First-principles data

A surface Mo atom (bonded to 10 Mo, and to 2 O and C of the adsorbate; 0.2 Å above the adsorbate-free surface's top heavy atom) beside the adsorbed product of the step CCTBA → CO* + C11H10Co2O5* (CCTBA dissociates at its Co-C bond) on uncovered (110) face of molybdenum (θ = 0.89 nm⁻²) was studied in RPBE ΔSCF on r²SCAN+rVV10 geometries (remark: its lab check passed, but had no case like this; the product may have lower forms), where its Mo 3d5/2 core-level binding energy (CLBE, Fermi-level reference, aligned to one measured peak) equals 228.03 eV and its XPS chemical shift of Mo 3d5/2 from the substrate component equals 0.13 eV.